Calculated properties

Calculations on half-Heusler NiMnSb (110) (space group F-43m, #216) (4.1 Å thick layer) with DFT-r2SCAN (remark: doubtful: it includes the strain energy of another functional's geometry) yield a surface energy of 1.29 J/m2.